First-principles data

An In atom (bonded to 4 O and 1 H; to 5 O without the defect; 1.93 Å from the defect) at an O vacancy holding one H (charge +1; as H on metal; the missing O was bonded to 4 In; nearest metals In at 1.9 Å, In at 2.2 Å, In at 2.5 Å, Zn at 2.9 Å and In at 2.9 Å) in In-Zn-O in the amorphous phase (In:Zn at. ratio 1:2) was studied in r2SCAN (remark: such values missed their lab check, which had only other elements; a learned potential made the glass), where its quadrupole coupling C_Q of ¹¹⁵In equals 280 MHz and its field-gradient asymmetry η equals 0.74.
An In atom (bonded to 4 O; to 5 O without the defect; 2.71 Å from the defect) at an O vacancy (charge +2; the missing O was bonded to 3 In and 1 Zn; nearest metals Zn at 2.3 Å, In at 2.3 Å, In at 2.4 Å, In at 2.7 Å and Zn at 3.1 Å) in amorphous indium gallium zinc oxide with an atomic ratio of In:Ga:Zn = 10:1:1 was studied in LAK on r2SCAN geometries (remark: such values missed their lab check, which had only other elements; a learned potential made the glass), where its quadrupole coupling C_Q of ¹¹⁵In equals 262 MHz.
Within r2SCAN, an In atom (neighbours O at 2.04, 2.06, 2.12, 2.19 and 2.43 Å; nearest metal In at 3.13 Å; 2.64 Å from the defect) at an O vacancy (charge +2; the missing O was bonded to 4 In; nearest metals In at 2.5 Å, In at 2.6 Å, In at 2.6 Å, In at 2.8 Å and In at 3.3 Å) in non-crystalline In₂O₃ (remark: such values missed their lab check, which had only other elements; a learned potential made the glass) is found to have a quadrupole coupling C_Q of ¹¹⁵In of -319 MHz and a field-gradient asymmetry η of 0.76.
An In atom (bonded to 5 O at 2.06 to 2.21 Å) in amorphous indium gallium zinc oxide with an atomic ratio of In:Ga:Zn = 4:1:1 (melt-quench model no. 1, without defects) was studied in LAK on r2SCAN geometries (remark: such values missed their lab check, which had only other elements; a learned potential made the glass), where its quadrupole coupling C_Q of ¹¹⁵In equals -248 MHz.
Within HSE06 on r2SCAN geometries, an In atom (bonded to 6 O; 2.73 Å from the defect) at interstitial H (charge +1; as a hydroxyl; nearest metals Ga at 2.4 Å, Zn at 2.6 Å, Ga at 2.6 Å, In at 2.7 Å and In at 2.7 Å) in a-InGaZnO₄ (cooling rate 270 K/ps) (remark: such values missed their lab check, which had only other elements; a learned potential made the glass; the sign means little, as η is near 1) is found to have a quadrupole coupling C_Q of ¹¹⁵In of 226 MHz.
Within r2SCAN, an In atom (bonded to 6 O; 3.26 Å from the defect) at an O vacancy (charge +2; the missing O was bonded to 2 In and 2 Ga; nearest metals Ga at 2.0 Å, In at 2.4 Å, In at 3.0 Å, Ga at 3.1 Å and In at 3.3 Å) in In-Ga-O in the amorphous phase (In:Ga at. ratio 1:5) (remark: such values missed their lab check, which had only other elements; a learned potential made the glass; includes a lasting rearrangement of the glass) is found to have a quadrupole coupling C_Q of ¹¹⁵In of -351 MHz and a field-gradient asymmetry η of 0.17.
An In atom (bonded to 6 O; 3.06 Å from the defect) at interstitial H (charge +1; as a hydroxyl; nearest metals Zn at 2.4 Å, Ga at 2.5 Å, In at 2.6 Å, In at 2.7 Å and In at 2.7 Å) in amorphous In-Ga-Zn oxide (In:Ga:Zn = 2:1:1) was studied in HSE06 on r2SCAN geometries (remark: such values missed their lab check, which had only other elements; a learned potential made the glass; the sign means little, as η is near 1), where its quadrupole coupling C_Q of ¹¹⁵In equals 187 MHz.
An In atom (bonded to 6 O; 3.93 Å from the defect) at an O vacancy holding one H (charge -1; as H on metal; the missing O was bonded to 2 In and 1 Ga; nearest metals Ga at 1.8 Å, In at 2.2 Å, In at 2.4 Å, Ga at 3.4 Å and Zn at 3.5 Å) in amorphous In-Ga-Zn oxide (In:Ga:Zn = 3:1:2) was studied in LAK on r2SCAN geometries (remark: such values missed their lab check, which had only other elements; a learned potential made the glass; it may ionize in a larger cell; metals trap two of the electrons, and in HSE06 such forms are almost never as stable as charge +1; the sign means little, as η is near 1), where its quadrupole coupling C_Q of ¹¹⁵In equals -255 MHz.